Calculations on an O atom (bonded to 1 Ga and 3 Zn; 3.86 Å from the defect) at interstitial H (charge -1; as H on metal; nearest metals Zn at 1.8 Å, In at 1.9 Å, Zn at 2.7 Å, Ga at 2.7 Å and In at 2.8 Å) in amorphous InGaZnO4 of low density (5.24 g/cm³) with r2SCAN (remark: not checked against measurements; a learned potential made the glass; usually not the lowest form at this charge; includes a lasting rearrangement of the glass; without the cell's charged background, about 0.2 eV higher per unit of positive charge; with the core hole its sign may differ) yield an O 1s binding energy shift in the initial-state approximation, relative to the O mean in the pristine film of -0.07 eV and an O 1s binding energy shift without final-state effects, relative to the same atom in the absence of the defect of -0.08 eV.